DFT results

When Cu2InGaTe4 (No. 82) (+2.25% biaxial strain in the (110) plane, other dimensions held) is calculated with GGA-PBEsol (remark: without LO-TO splitting), the ω_max(Γ) is 183 cm^-1.

We ran r²SCAN on Cr5Cu (Cmmm) and found that its lowest zone-centre optic mode frequency (negative when imaginary) is 117.9 cm^-1.

We ran HSE on NbTiGe (No. 139) and found that its mean atomic volume is 16 Å³ per atom.

When ordered Mg0.75Zn0.25Pt (No. 139) is calculated with GGA-PBEsol, the ΔEf is -0.8 eV per atom.